Simulation summary

clean (110)-oriented InP surface, surface In atom (bonded to 3 P, and to Br of the adsorbate; 0.2 Å below the adsorbate-free surface's top heavy atom) beside reacted HBr (split into Br (on In) and H (on P)), coverage 0.68 per nm² by r²SCAN ΔSCF on r²SCAN+rVV10 geometries (remark: its lab check passed, but had no case like this; other products may be lower) → In 3d5/2 core-level shift with respect to the substrate line -0.31 eV, In 3d5/2 CLS in the initial-state approximation, relative to the substrate peak -0.56 eV, final-state contribution to the In 3d5/2 core-level shift relative to the substrate peak 0.25 eV
hydroxylated m-HfO2(-111) with terminal and bridging OH coverages of 2.3 and 2.3 nm⁻², In atom (bonded to 3 C, and to O of the surface) of intact adsorbed InMe3, coverage 0.76 per nm² by PBEsol ΔSCF on r²SCAN+rVV10 geometries (remark: not checked against measurements) → In 3d5/2 binding energy shift relative to In bonded to 3 C in gas-phase trimethylindium -1.17 eV
Si0.5Ge0.5(100)-(2×1), with one H on each dimer atom, In atom (in CH3In; bonded to C, and to 2 Ge of the surface) of reacted InMe3 (split into CH3In (on Ge) and 2 × CH3 (on Si)), coverage 0.82 per nm² by PBEsol ΔSCF on r²SCAN+rVV10 geometries (remark: not checked against measurements; one random arrangement of the alloy; other products may be lower) → In 3d5/2 binding energy shift relative to In bonded to 3 C in gas-phase trimethylindium -1.30 eV
TiN(111), with a full layer of O in the places of the next N, and H on one O in three, In atom (bonded to 3 C, and to O of the surface) of intact adsorbed InMe3, coverage 1.08 per nm² by RPBE ΔSCF on r²SCAN+rVV10 geometries (remark: not checked against measurements; an idealized termination; the hole is probably overscreened in this small cell) → core-level In 3d5/2 binding-energy shift (relative to In bonded to 3 C in gaseous InMe3, after adding the adsorbate-free surface's work function) -2.68 eV
OH-terminated amorphous InGaZnO4 (6.9 OH nm⁻²), In atom (bonded to 2 O of the surface) of intact adsorbed InCp, coverage 0.86 per nm² by r²SCAN ΔSCF on r²SCAN+rVV10 geometries (remark: not checked against measurements; one small patch, and a learned potential made the glass; the surface is metastable, as it has a lower form; partly dissociated, with a bond stretched by over 18%) → core-level In 3d5/2 binding-energy shift (relative to In bonded to 5 C in gaseous InCp) -1.11 eV, initial-state part of the In 3d5/2 shift (relative to In bonded to 5 C in gaseous InCp) -0.04 eV, final-state (screening) part of the In 3d5/2 shift (relative to In bonded to 5 C in gaseous InCp) -1.07 eV
Si(100)-(2×1) with the dangling bond of every dimer atom saturated by one Cl, In atom (in C2H6In; bonded to 2 C, and to Cl of the surface) of reacted InMe3 (split into C2H6ClIn (with Cl from the slab, with no bond to the surface) and CH3 (on Si)), coverage 0.85 per nm² by HSE06 ΔSCF on r²SCAN+rVV10 geometries (remark: not checked against measurements; other products may be lower) → In 3d5/2 binding energy shift relative to In bonded to 3 C in gas-phase trimethylindium -0.06 eV
bare RuAl(110), In atom (bonded to 3 C, and to Al and 2 Ru of the surface) of intact adsorbed InMe3, coverage 1.00 per nm² by RPBE ΔSCF on r²SCAN+rVV10 geometries (remark: not checked against measurements; at best metastable, as a reacted form is lower) → core-level In 3d5/2 binding-energy shift (relative to In bonded to 3 C in gaseous InMe3, after adding the adsorbate-free surface's work function) -2.18 eV
bixbyite In2O3 exposing an adsorbate-free (111) plane, surface In atom (bonded to 4 O, and to Cl of the adsorbate; 0.9 Å below the adsorbate-free surface's top heavy atom; one of 2 alike) beside the adsorbed product of the step MoO2Cl2 → MoO2Cl* + Cl*, coverage 0.56 per nm² by HSE06 ΔSCF on r²SCAN+rVV10 geometries (remark: its lab check passed, but had no case like this; the product may have lower forms) → In 3d5/2 core-level shift with respect to the substrate line 0.53 eV
clean (110)-oriented InAs surface, surface In atom (bonded to 3 As; 0.7 Å below the surface's top heavy atom; one of 6 alike) by PBEsol ΔSCF on r²SCAN+rVV10 geometries → In 3d5/2 core-level shift with respect to the substrate line 0.29 eV